PET-OMat-S (machine-learned potential) predicts that tetragonal CoCuAgAl3 (space group I4/mmm, tetragonal) has a shear modulus (Hill average) of 47.61 GPa, a Young's modulus (Hill average) of 126.5 GPa, an elastic constant C11 of 217.7 GPa, an elastic constant C12 of 56.44 GPa, an elastic constant C13 of 104.8 GPa and an elastic constant C33 of 143.9 GPa.
MACE-MPA-0 (machine-learned potential) gives Ti5Ge3C (space group P63/mcm) a shear modulus (Hill average) of 91.01 GPa, a Young's modulus (Hill average) of 229.0 GPa, an elastic constant C11 of 283.9 GPa, an elastic constant C12 of 109.7 GPa, an elastic constant C13 of 93.12 GPa and an elastic constant C33 of 263.8 GPa.
MACE-MPA-0+D3(BJ) (machine-learned potential) predicts that tetragonal LiCd2GaSe4 (space group I-42m, tetragonal) has a shear modulus (Hill average) of 14.89 GPa, a Young's modulus (Hill average) of 40.01 GPa, an elastic constant C11 of 52.38 GPa, an elastic constant C12 of 34.09 GPa, an elastic constant C13 of 38.55 GPa and an elastic constant C33 of 58.05 GPa.
Stillinger-Weber (force field) predicts that hexagonal HgZnSe2 (space group P63mc, hexagonal) has a shear modulus (Hill average) of 22.44 GPa, a Young's modulus (Hill average) of 59.75 GPa, an elastic constant C11 of 100.2 GPa, an elastic constant C12 of 47.42 GPa, an elastic constant C13 of 38.57 GPa and an elastic constant C33 of 84.48 GPa.